First-principles data

1. bare Co(0001) slab, C atom (bonded to H and 2 O) of intact adsorbed HCOOH, 1.19 nm⁻² coverage: r2SCAN on r2SCAN+rVV10 geometries Bader charge on C in the ground state 1.61 e, C Bader charge (core-hole state, incl. hole charge) 0.37 e, local spin magnetic moment on C in the ground state -0.02 μB, on-site spin magnetic moment μ_s of C (XPS final state, with core hole) 0.33 μB, Bader electrons gained by the adsorbate upon core-hole creation (overestimates the charge transfer) 0.99
2. Ge(100)-(2×1), with one H on each dimer atom, C atom (in C2H6N; bonded to 3 H and N; one of 2 alike) of the adsorbed product of the step Ge-H* + SiMe3(NMe2) → Ge-NMe2* + SiHMe3, coverage 0.78 per nm²: r2SCAN on r2SCAN+rVV10 geometries (remark: the product may have lower forms) Bader charge on C in the ground state 0.31 e, C Bader charge (core-hole state, incl. hole charge) -0.78 e, Bader electrons gained by the adsorbate upon core-hole creation (overestimates the charge transfer) 0.23
3. bare monoclinic HfO2(-111), C atom (in C5HF6O2; bonded to 3 F and C; C-F 1.32 to 1.38 Å, C-C 1.53 Å) of reacted hexafluoroacetylacetone (enol) (split into C5HF6O2 (on Hf) and H (on O)), coverage 0.76 per nm²: r2SCAN on r2SCAN+rVV10 geometries (remark: other products may be lower; less sure, as electrons probably drifted into a level that the hole pulls down) C Bader charge (core-hole state, incl. hole charge) 0.88 e, Bader electrons gained by the adsorbate upon core-hole creation (overestimates the charge transfer) 0.16
4. clean RuAl(110), C atom (bonded to 3 H and C; one of 4 alike) of intact adsorbed SiH3(NiPr2), 1.00 nm⁻² coverage: r2SCAN on r2SCAN+rVV10 geometries (remark: at best metastable, as a reacted form is lower) Bader charge on C in the ground state -0.02 e, highest minus lowest initial-state C 1s core-level shift (CLS) among like atoms 0.37 eV
5. bare β-Si3N4(0001), C atom (bonded to 3 H and Si; one of 3 alike) of intact adsorbed SiMe3(NMe2), coverage 0.67 per nm²: r2SCAN on r2SCAN+rVV10 geometries (remark: the surface is metastable, as it has a lower form; at best metastable, as a reacted form is lower) Bader charge on C in the ground state -0.73 e, C Bader charge (core-hole state, incl. hole charge) -1.43 e, Bader electrons gained by the adsorbate upon core-hole creation (overestimates the charge transfer) 0.10, highest minus lowest initial-state C 1s core-level shift (CLS) among like atoms 0.24 eV
6. amorphous SiO2 with 4.1 OH per nm², C atom (in C4H12NSi; bonded to 3 H and C; one of 3 alike) of the adsorbed product of the step O-H* + SiH2(NHtBu)2 → O-SiH2(NHtBu)* + tBuNH2, coverage 0.69 per nm²: r2SCAN on r2SCAN+rVV10 geometries (remark: one small patch, and a learned potential made the glass; the surface is metastable, as it has a lower form; the product may have lower forms) Bader charge on C in the ground state 0.04 e, C Bader charge (core-hole state, incl. hole charge) -1.11 e, Bader electrons gained by the adsorbate upon core-hole creation (overestimates the charge transfer) 0.06, highest minus lowest initial-state C 1s core-level shift (CLS) among like atoms 0.22 eV
7. α-Al2O3, nearest-neighbor C_Al–C_O pair, charge -3, atom: C with 1 C at 1.25 Å and 3 Al at 1.96 to 2.11 Å, part of the defect: r2SCAN ground-state Bader charge of C -0.74 e
8. hydroxylated monoclinic ZrO2 (-111) facet with 4.5 μ-OH groups per nm², C atom (bonded to 2 C and O) of intact adsorbed acetylacetone (enol), 0.75 nm⁻² coverage: r2SCAN on r2SCAN+rVV10 geometries (remark: at best metastable, as a reacted form is lower; a bond of the surface opens) Bader charge on C in the ground state 0.33 e, C Bader charge (core-hole state, incl. hole charge) -0.61 e, Bader electrons gained by the adsorbate upon core-hole creation (overestimates the charge transfer) 0.21
9. bare Si(100) slab with p(2×2) dimer buckling, C atom (in C6H15O3Si; bonded to 2 H, O and C; one of 2 alike) of reacted Si(OEt)4 (split into C6H15O3Si (on Si) and C2H5O (on Si)), 0.85 nm⁻² coverage: r2SCAN on r2SCAN+rVV10 geometries (remark: other products may be lower) Bader charge on C in the ground state 0.56 e, highest minus lowest initial-state C 1s core-level shift (CLS) among like atoms 0.34 eV
10. Mo(110), with half a layer of O in threefold hollows (2×1), C atom (bonded to H and 2 N; C-N 1.33 Å) of intact adsorbed 1,2,4-triazole, coverage 0.89 per nm²: r2SCAN on r2SCAN+rVV10 geometries Bader charge on C in the ground state 1.15 e, C Bader charge (core-hole state, incl. hole charge) -0.24 e, Bader electrons gained by the adsorbate upon core-hole creation (overestimates the charge transfer) 0.78
11. bare amorphous InGaZnO4, C atom (in C4H10In; bonded to 2 H, C and In; one of 2 alike) of reacted InEt3 (split into C4H10In (on O) and C2H5 (on In)), coverage 0.86 per nm²: r2SCAN on r2SCAN+rVV10 geometries (remark: one small patch, and a learned potential made the glass; other products may be lower) Bader charge on C in the ground state -0.33 e, C Bader charge (core-hole state, incl. hole charge) -1.17 e, Bader electrons gained by the adsorbate upon core-hole creation (overestimates the charge transfer) 0.16, highest minus lowest initial-state C 1s core-level shift (CLS) among like atoms 0.14 eV
12. (2×2)-O/Ru(0001) (0.25 ML, hcp hollow), C atom (bonded to 3 H and In; one of 3 alike) of intact adsorbed InMe3, 0.99 nm⁻² coverage: r2SCAN on r2SCAN+rVV10 geometries (remark: at best metastable, as a reacted form is lower) Bader charge on C in the ground state -0.37 e, C Bader charge (core-hole state, incl. hole charge) -1.19 e, Bader electrons gained by the adsorbate upon core-hole creation (overestimates the charge transfer) 0.46
13. O-covered Ir(111) (0.25 ML, fcc sites, 2×2), C atom (bonded to O and Co; one of 6 alike) of intact adsorbed dicobalt hexacarbonyl tert-butylacetylene, 0.98 nm⁻² coverage: r2SCAN on r2SCAN+rVV10 geometries (remark: at best metastable, as a reacted form is lower) Bader charge on C in the ground state 1.04 e, C Bader charge (core-hole state, incl. hole charge) 0.39 e, Bader electrons gained by the adsorbate upon core-hole creation (overestimates the charge transfer) 0.87, highest minus lowest initial-state C 1s core-level shift (CLS) among like atoms 0.49 eV
14. clean NiAl(110), C atom (bonded to 2 H, N and C; one of 2 alike) of intact adsorbed SiH3(NEt2), 1.08 nm⁻² coverage: r2SCAN on r2SCAN+rVV10 geometries (remark: the hole is probably overscreened in this small cell) C Bader charge (core-hole state, incl. hole charge) -0.76 e, Bader electrons gained by the adsorbate upon core-hole creation (overestimates the charge transfer) 0.48
15. 4H-SiC (P63mc), S on Si's site, 4H polytype, charge 0, on the Si site with 4 C at 1.88 to 1.89 Å, atom: C with 3 Si at 1.77 to 1.78 Å, 2.5 Å from the defect: r2SCAN ground-state Bader charge of C -2.58 e, Bader charge difference Δq of C (defective minus pristine crystal) 0.15 e
16. uncovered (111) face of CoSi2 with a terminal silicon–cobalt–silicon trilayer, C atom (bonded to 3 H and C; one of 2 alike) of intact adsorbed iPrOH, 0.91 nm⁻² coverage: r2SCAN on r2SCAN+rVV10 geometries (remark: the hole is probably overscreened in this small cell) C Bader charge (core-hole state, incl. hole charge) -1.09 e, Bader electrons gained by the adsorbate upon core-hole creation (overestimates the charge transfer) 0.27